Computed values

Formula; Case; Method; Remark; Local s spin magnetization inside the PAW sphere [electrons]; p component of the local spin magnetization in the PAW sphere [electrons]; l = 2 spin population in the atom's PAW augmentation sphere [electrons]
InGaZnO4 in the amorphous phase; "Ga atom (neighbours O at 1.87, 1.87 and 1.90 Å; H at 1.77 Å; nearest metal Zn at 2.90 Å; 1.74 Å from the defect) at an O vacancy holding one H (charge 0; as H on metal; the missing O was bonded to 3 In and 1 Ga; nearest metals Ga at 1.7 Å, In at 2.0 Å, In at 2.3 Å, In at 2.5 Å and Ga at 3.4 Å)"; HSE06 on r2SCAN geometries; "a learned potential made the glass; this form is never the stable one in HSE06"; 0.036; 0.062; 0.013